compound	symmetry	functional	result
cubic spinel Zn₂GeO₄	-	r²SCAN	occupation n_3d per Zn atom 9.9; band center ε_3d − E_VBM of occupied Zn states -4.28 eV; occupation n_4s per Ge atom 0.6; band center ε_4s − E_VBM of occupied Ge states -7.71 eV; occupation n_4p per Ge atom 1.0; band center ε_4p − E_VBM of occupied Ge states -4.54 eV
Pd4Pt2Cu3	C2/m	r²SCAN	occupation n_4d per Pd atom 9.4; mean energy of the filled palladium 4d states measured from the Fermi level -2.47 eV; occupation n_5d per Pt atom 9.0; mean energy of the filled platinum 5d states measured from the Fermi level -3.04 eV; occupation n_3d per Cu atom 9.7; mean energy of the filled copper 3d states measured from the Fermi level -2.16 eV
MgInCr4Se8	F-43m	r²SCAN	occupation n_5s per In atom 1.1; mean energy of the filled indium 5s states measured from the Fermi level -7.07 eV; occupation n_5p per In atom 1.5; occupation n_3d per Cr atom 4.7; mean energy of the filled chromium 3d states measured from the Fermi level -3.02 eV; occupation n_4p per Se atom 4.7
MgCr2O(PO4)2	Pnma	r2SCAN+U	occupation n_3d per Cr atom 4.0; band center ε_3d − E_VBM of occupied Cr states -2.88 eV; occupation n_3p per P atom 1.0; band center ε_3p − E_VBM of occupied P states -7.03 eV; occupation n_2p per O atom 5.1; band center ε_2p − E_VBM of occupied O states -4.65 eV
MgRh3Zn4	P4/mmm	r²SCAN	occupation n_4d per Rh atom 8.8; mean energy of the filled rhodium 4d states measured from the Fermi level -2.31 eV; occupation n_3d per Zn atom 10; mean energy of the filled zinc 3d states measured from the Fermi level -7.28 eV
Rb2NaAsCl6	I4/m	r2SCAN+rVV10	occupation n_4p per Rb atom 6.0; band center ε_4p − E_VBM of occupied Rb states -9.21 eV; occupation n_4s per As atom 2.0; band center ε_4s − E_VBM of occupied As states -8.93 eV; occupation n_4p per As atom 2.2; occupation n_3p per Cl atom 5.6
Sn₂(SO₄)₃	R3̄	r²SCAN	occupation n_5s per Sn atom 1.2; band center ε_5s − E_VBM of occupied Sn states -4.38 eV; occupation n_5p per Sn atom 0.9; band center ε_5p − E_VBM of occupied Sn states -6.31 eV; occupation n_3p per S atom 1.2; band center ε_3p − E_VBM of occupied S states -6.91 eV
Sc₃RhPt₂Ga₃	P6̄2m	r²SCAN	occupation n_3d per Sc atom 1.8; mean energy of the filled scandium 3d states measured from the Fermi level -2.49 eV; occupation n_4d per Rh atom 8.4; mean energy of the filled rhodium 4d states measured from the Fermi level -2.68 eV; occupation n_5d per Pt atom 9.0; mean energy of the filled platinum 5d states measured from the Fermi level -3.81 eV
Ca₄RuIn	C2/c	r²SCAN	occupation n_4d per Ru atom 8.0; mean energy of the filled ruthenium 4d states measured from the Fermi level -1.65 eV; occupation n_5s per In atom 1.7; mean energy of the filled indium 5s states measured from the Fermi level -5.22 eV; occupation n_5p per In atom 3.7; mean energy of the filled indium 5p states measured from the Fermi level -1.08 eV
Y2RuAu	P4/mmm	r²SCAN	occupation n_4d per Y atom 2.1; mean energy of the filled yttrium 4d states measured from the Fermi level -2.29 eV; occupation n_4d per Ru atom 7.5; mean energy of the filled ruthenium 4d states measured from the Fermi level -1.57 eV; occupation n_5d per Au atom 9.5; mean energy of the filled gold 5d states measured from the Fermi level -5.32 eV
Bi2CuSnSe5	Cmc21	r2SCAN+rVV10	occupation n_6s per Bi atom 1.9; mean energy of the filled bismuth 6s states measured from the Fermi level -11.15 eV; occupation n_6p per Bi atom 2.4; occupation n_3d per Cu atom 9.7; mean energy of the filled copper 3d states measured from the Fermi level -2.25 eV; occupation n_5s per Sn atom 1.6
La2NiCu3Sb4	P-4m2	r²SCAN	occupation n_3d per Cu atom 9.7; mean energy of the filled copper 3d states measured from the Fermi level -3.72 eV; occupation n_5s per Sb atom 1.6; mean energy of the filled antimony 5s states measured from the Fermi level -10.06 eV; occupation n_5p per Sb atom 3.7; mean energy of the filled antimony 5p states measured from the Fermi level -3.78 eV
YPdSi₂	Pnma	r²SCAN	occupation n_4d per Y atom 2.2; mean energy of the filled yttrium 4d states measured from the Fermi level -2.80 eV; occupation n_4d per Pd atom 9.3; mean energy of the filled palladium 4d states measured from the Fermi level -4.14 eV; occupation n_3p per Si atom 2.9; mean energy of the filled silicon 3p states measured from the Fermi level -3.91 eV
SrCuTe₂Se₄	I4̄2m	r2SCAN+rVV10	occupation n_4p per Se atom 4.7; mean energy of the filled selenium 4p states measured from the Fermi level -3.03 eV
CaHf(PO4)2	Pnma	r²SCAN	occupation n_5d per Hf atom 1.7; band center ε_5d − E_VBM of occupied Hf states -3.95 eV; occupation n_3p per P atom 1.0; band center ε_3p − E_VBM of occupied P states -4.98 eV; occupation n_2p per O atom 5.0; band center ε_2p − E_VBM of occupied O states -2.67 eV
BaAu₄In₃	P4/mmm	r²SCAN	occupation n_5p per Ba atom 6.0; mean energy of the filled barium 5p states measured from the Fermi level -13.88 eV; occupation n_5d per Au atom 9.7; mean energy of the filled gold 5d states measured from the Fermi level -4.54 eV; occupation n_5s per In atom 1.4; mean energy of the filled indium 5s states measured from the Fermi level -5.54 eV
C₁₆H₁₃CuIN₂P	P1̄	r2SCAN+rVV10	occupation n_2p per C atom 2.8; band center ε_2p − E_VBM of occupied C states -5.60 eV; occupation n_3p per P atom 2.8; band center ε_3p − E_VBM of occupied P states -4.86 eV; occupation n_5p per I atom 5.6; band center ε_5p − E_VBM of occupied I states -1.16 eV
Rb₂YBiS₄	P2/m	r2SCAN+rVV10	occupation n_4p per Rb atom 6.0; band center ε_4p − E_VBM of occupied Rb states -10.47 eV; occupation n_4d per Y atom 1.7; occupation n_6s per Bi atom 2.0; band center ε_6s − E_VBM of occupied Bi states -9.52 eV; occupation n_6p per Bi atom 2.1
FeWO₄Cl	P4/nmm	r2SCAN+U+rVV10	occupation n_3d per Fe atom 5.6; band center ε_3d − E_VBM of occupied Fe states -5.49 eV; occupation n_5d per W atom 3.1; band center ε_5d − E_VBM of occupied W states -3.75 eV; occupation n_2p per O atom 4.9; band center ε_2p − E_VBM of occupied O states -2.37 eV
ZrTi₂NbN₄	P2/m	r²SCAN	occupation n_2p per N atom 4.2; mean energy of the filled nitrogen 2p states measured from the Fermi level -5.60 eV
Cs₃CaCu₂F₉	C2	r2SCAN+U	occupation n_5p per Cs atom 5.9; band center ε_5p − E_VBM of occupied Cs states -4.95 eV; occupation n_3d per Cu atom 9.1; band center ε_3d − E_VBM of occupied Cu states -2.52 eV; occupation n_2p per F atom 5.8; band center ε_2p − E_VBM of occupied F states -1.92 eV
ZnTe	-	r2SCAN+rVV10	occupation n_3d per Zn atom 10; band center ε_3d − E_VBM of occupied Zn states -6.93 eV; occupation n_5s per Te atom 1.9; band center ε_5s − E_VBM of occupied Te states -11.21 eV; occupation n_5p per Te atom 5.1; band center ε_5p − E_VBM of occupied Te states -2.49 eV
ScZrRh6	P63/mmc	r²SCAN	occupation n_3d per Sc atom 1.8; mean energy of the filled scandium 3d states measured from the Fermi level -2.57 eV; occupation n_4d per Zr atom 2.9; mean energy of the filled zirconium 4d states measured from the Fermi level -2.85 eV; occupation n_4d per Rh atom 8.3; mean energy of the filled rhodium 4d states measured from the Fermi level -2.63 eV
DyNi₂Ge₂	I4/mmm	r²SCAN	occupation n_5d per Dy atom 2.2; mean energy of the filled dysprosium 5d states measured from the Fermi level -2.84 eV; occupation n_3d per Ni atom 8.9; mean energy of the filled nickel 3d states measured from the Fermi level -2.09 eV; occupation n_4s per Ge atom 1.4; mean energy of the filled germanium 4s states measured from the Fermi level -9.43 eV